We ran MACE-MPA-0 (machine-learned potential) on CuAu-ordered GaAs$_{0.5}$Sb$_{0.5}$ (P$\bar{4}$m2) and found that its G$_{VRH}$ is 27.45 GPa, its Young's modulus (Voigt–Reuss–Hill average) is 69.80 GPa, its single-crystal elastic constant C11 is 92.53 GPa, its single-crystal elastic constant C12 is 17.76 GPa, its single-crystal elastic constant C13 is 40.24 GPa and its single-crystal elastic constant C33 is 76.63 GPa.